Simulation summary

Zn_Hf near the a-HfO<sub>2</sub>/a-In<sub>3</sub>GaZn<sub>2</sub>O<sub>8</sub> interface, 2.0 Å into the amorphous HfO2 from interface 1, at a site bonded to 8 O
functional: r²SCAN
remark: one site in one model; a metastable level in HSE06; involves a charge at which the stack's own anions bond to each other; not converged with the cell's size; the same calculation in HSE06 missed its lab check
E<sub>t</sub> − E<sub>v</sub> (+2/+1), a-In<sub>3</sub>GaZn<sub>2</sub>O<sub>8</sub>: 0.63 eV